Calculated properties

formula	space group	functional	result
AgRhTe4	P2/m	r2SCAN+rVV10	⟨q_Bader⟩(Ag) 0.09 e; ⟨q_Bader⟩(Rh) -0.17 e; ⟨q_Bader⟩(Te) 0.02 e
Ce2HfSe5	Pnma	r2SCAN meta-GGA	⟨q_Bader⟩(Ce) 1.81 e; ⟨q_Bader⟩(Hf) 2.10 e; ⟨q_Bader⟩(Se) -1.14 e
V5Cr4Al	P4/mmm	r2SCAN meta-GGA	⟨q_Bader⟩(V) 0.41 e; ⟨q_Bader⟩(Cr) -0.45 e; ⟨q_Bader⟩(Al) -0.23 e
KU3O9	Cmmm	r2SCAN+U	⟨q_Bader⟩(K) 0.90 e; ⟨q_Bader⟩(U) 3.03 e; ⟨q_Bader⟩(O) -1.11 e
WCrB	Pmma	r2SCAN meta-GGA	⟨q_Bader⟩(W) 0.59 e; ⟨q_Bader⟩(Cr) 0.52 e; ⟨q_Bader⟩(B) -1.11 e
Rh2HfSi	Cmcm	r2SCAN meta-GGA	⟨q_Bader⟩(Rh) -1.07 e; ⟨q_Bader⟩(Hf) 1.79 e; ⟨q_Bader⟩(Si) 0.36 e
Sc3Pt4Al7	C2/m	r2SCAN meta-GGA	⟨q_Bader⟩(Sc) 1.63 e; ⟨q_Bader⟩(Pt) -3.77 e; ⟨q_Bader⟩(Al) 1.46 e
Sr2PdSi2	C2/m	r2SCAN meta-GGA	⟨q_Bader⟩(Sr) 1.36 e; ⟨q_Bader⟩(Pd) -1.05 e; ⟨q_Bader⟩(Si) -0.83 e
Y2MnPt3Al4	P-4m2	r2SCAN meta-GGA	⟨q_Bader⟩(Y) 1.78 e; ⟨q_Bader⟩(Mn) -0.09 e; ⟨q_Bader⟩(Pt) -3.29 e; ⟨q_Bader⟩(Al) 1.60 e
Ba3GaSb2O9	P-3m1	r2SCAN meta-GGA	⟨q_Bader⟩(Ba) 1.59 e; ⟨q_Bader⟩(Ga) 1.96 e; ⟨q_Bader⟩(Sb) 2.73 e; ⟨q_Bader⟩(O) -1.35 e
Pt3Sb2	Ibam	r2SCAN meta-GGA	⟨q_Bader⟩(Pt) -0.57 e; ⟨q_Bader⟩(Sb) 0.85 e
YMnGe	P4/nmm	r2SCAN meta-GGA	⟨q_Bader⟩(Y) 1.50 e; ⟨q_Bader⟩(Mn) 0.34 e; ⟨q_Bader⟩(Ge) -1.84 e
neodymium cuprate	Cmce	r2SCAN+U	⟨q_Bader⟩(Nd) 2.16 e; ⟨q_Bader⟩(Cu) 1.15 e; ⟨q_Bader⟩(O) -1.37 e
TiMnP	Pnma	r2SCAN meta-GGA	⟨q_Bader⟩(Ti) 1.38 e; ⟨q_Bader⟩(Mn) 0.25 e; ⟨q_Bader⟩(P) -1.63 e
Zr4PdZn3	P4/mmm	r2SCAN meta-GGA	⟨q_Bader⟩(Zr) 1.20 e; ⟨q_Bader⟩(Pd) -1.53 e; ⟨q_Bader⟩(Zn) -1.09 e
TiTaSn	I4/mmm	r2SCAN meta-GGA	⟨q_Bader⟩(Ti) 1.18 e; ⟨q_Bader⟩(Ta) 0.11 e; ⟨q_Bader⟩(Sn) -1.29 e